According to HSE06, substitutional Be on the Ga site paired with substitutional N on the O site in beta-gallium sesquioxide in C2/m, #12 (remark: Be_Ga–N_O(+2) has rearranged away from the named sites; the host may rearrange around Be_Ga–N_O(+2); the host may rearrange around Be_Ga–N_O(+3)) has an E(+3/+2) - E_VBM of 1.37 eV and an E_CBM - E(+3/+2) of 2.81 eV.

At the r²SCAN+rVV10 with HSE06 band edges level, substitutional Ho on the Cs site in cesium tetrathioarsenate in Pnma, #62 (8d site (0.04, 0.54, 0.3)) (remark: further charges may be stable; 4f levels left out) shows an E(+2/+1) - E_VBM of 1.74 eV, an E_CBM - E(+2/+1) of 1.73 eV, an E(+1/0) - E_VBM of 1.95 eV and an E_CBM - E(+1/0) of 1.52 eV.